With LAK, we obtain for LiCa2Si3 (Pnnm, #58) (r2SCAN structure, axes c < a < b) a ⟨v_F⟩ of 5.88 ×10⁵ m/s. With rev-vdW-DF2//r2SCAN+rVV10, we obtain for the reaction [C5H4N]* + Ru(dmbd)(CO)3 → [C5H4N]Ru(dmbd)(CO)2* + CO (Ru(dmbd)(CO)3 = tricarbonyl(2,3-dimethylbutadiene)ruthenium) at a full inhibitor layer of pyridine (bound by pyridine → C5H4N* + ½ H2; 4.5 per nm²) on bare TiN(100) slab (1.78 nm² cell) (remark: not checked against measurements; a structure isn't fully relaxed; from a constrained structure, not a true saddle; its electronic state is in doubt) an activation energy E_a referenced to the adsorbed state of 6.31 eV. With scalar-relativistic ωB97M-V, we obtain for an isolated pair of neutral Kr and Ta atoms (lowest electronic state found, relative to the separate atoms) (remark: not checked against measurements; lacks spin-orbit coupling, which matters here) a pair potential V(r) at r = 3 Å of 0.166 eV, a pair potential V(r) at r = 3.25 Å of 0.070 eV and a pair potential V(r) at r = 3.5 Å of 0.016 eV. Calculations on SiMe3(NHSiMe3) adsorbed on amorphous HfO2 with 6.7 OH per nm² (coverage 0.84 per nm², intact) with ωB97M-V//r2SCAN+rVV10 (remark: not checked against measurements; one small patch, and a learned potential made the glass) yield an energy of adsorption, negative when adsorption is favorable of -1.14 eV. Calculations on a Gd(Y) center in rhombohedral YOF (R-3m, #166) with hybrid DFT (HSE06) (remark: the host's gap may be too narrow; 4f levels left out) yield a (3+/2+) defect level above the top of the valence band of 0.46 eV and a (3+/2+) defect level below the bottom of the conduction band of 6.17 eV. With rev-vdW-DF2, we obtain for the reaction 3 RhF6(g) + 17/6 Si3H8(g) → Rh3Si4(s) + 9/2 SiF4(g) + 34/3 H2(g) (remark: this method missed its lab check, putting depositions too far uphill) a ZPE-uncorrected reaction energy (electronic energies only) of -51.15 eV, a Gibbs free energy change at 200 °C for gaseous reactants and products each at 1 bar of -56.10 eV, a Gibbs free energy change at 300 °C for gaseous reactants and products each at 1 bar of -57.05 eV and a Gibbs free energy change at 400 °C for gaseous reactants and products each at 1 bar of -58.00 eV. With PBE0-D3(BJ)//ωB97X-D3(BJ), we obtain for the reaction MoClBr4(g) + e⁻ → MoBr4⁺(g) + Cl⁻(g) + e⁻ (remark: not checked against measurements) a thermochemical reaction threshold ΔE(0 K) of 6.73 eV. With ωB97M-V//ωB97X-D3(BJ), we obtain for gaseous SiMe2(OCH2CF3) (name: dimethyl(2,2,2-trifluoroethoxo)silicon) (remark: not checked against measurements) an adiabatic electron affinity of 1.45 eV.